DFT results

Crystal & Symmetry & experiment & Functional & Result \\
\hline
V$_2$O$_5$ & C2/m, monoclinic & V2O5 (Pmmn): formation enthalpy = -373 kcal/mol, or -2.31 eV/atom (298 K) & DFT (r2SCAN) & heat of formation -2.44 eV per atom \\
CuMnRh$_2$O$_5$ & P$\bar{6}$m2, hexagonal & - & r2SCAN+U & K$_0$ 201 GPa \\